Calculated properties

Formula, Functional, Interface separation energy [J/m^2], Shortest film–substrate distance [Å], Contact potential V_c [eV]
nickel disilicide (111)/silver(111) junction, r2SCAN+rVV10, 2.07, 2.44, 0.17